First-principles data

HSE06 gives the (010) orthorhombic TiRb2F5 surface in Immm, no. 71 (9.5 Å film) (remark: doubtful) a calculated energy gap of 0.44 eV.